Computed values

[ωB97X-D3(BJ)] gaseous B(SH)2⁻, singlet, anion of: bis(sulfanyl)boron: centre-to-ligand B–S distance = 1.805 angstrom, θ_S-B-S = 114 degrees